AgHg(BF4)F2 [P1] by r²SCAN+rVV10 shifted to the HSE06 gap → static index of refraction (electronic only) 1.57, electronic dielectric constant 2.46, real part of the complex refractive index at 589 nm 1.59, long-wavelength birefringence 0.137, birefringence value (Δn) at λ = 589 nm 0.154, Abbe number 43
Na$_{3}$InBr$_{4}$ [P2/c] by r²SCAN+rVV10 → 5s orbital population per In atom (occupied states) 1.9, normalized first moment of the occupied In 5s projected density of states about the VBM -2.31 eV, 5p orbital population per In atom (occupied states) 0.9, 4p orbital population per Br atom (occupied states) 5.6, normalized first moment of the occupied Br 4p projected density of states about the VBM -2.48 eV
Y$_{2}$AuGe$_{2}$ [P4/mbm] by r2SCAN → worst-axis ρ$_{0λ}$ 20.1 ×10⁻¹⁶ Ω m²
Rb$_{2}$NiBr$_{5}$ [I4mm] by r²SCAN+U+rVV10 → magnetisation μ$_{0M}$ 0.044 T